DFT results

## MoSe2 (P-6m2), at 1 GPa
rev-vdW-DF2 results
m_e*: 0.56 m0
lab value: MoSe2 (P63/mmc): electron mass 0.8 m_e (monolayer)

## L12 FePt₃ (Pm-3m, no. 221)
PBEsol+DMFT results
remark: not the ground state
largest persistent d-electron local moment in the paramagnet: 2.926 μ_B
maximum instantaneous local moment of a d shell: 3.062 μ_B

## As4 Ga3 N4 Sb5 (R3m, no. 160)
r2SCAN results
atomic volume: 22.4 Å³ per atom

## Ag1 Cl1 Sr1 Te1 (P4/nmm, no. 129)
PBEsol+D3(BJ) results
ΔH_f: -1.46 eV per atom

## Au2 Co1 Ga2 (P3m1, no. 156)
r2SCAN results
density of states within about 0.2 eV of the Fermi energy: 0.445 states/eV per atom
spin polarization near E_F: -30.85 %
max. atomic spin moment m_s: 1.739 μ_B

## Mo7 W5 (P2/m, no. 10), (001) biaxial strain, ε = -2%
r2SCAN results
d_max from Mo to its first coordination shell: 2.785 Å
perpendicular strain ε_⊥ along the (001) normal: 1.865 %

## NiCu7 (I4/mmm)
PBEsol results
bulk modulus: 176 GPa

## C1 Zn4 (Pm-3m, no. 221)
PET-OMAD-S (machine-learned potential) results
lowest zone-center optical phonon frequency (negative if imaginary): -57.87 cm-1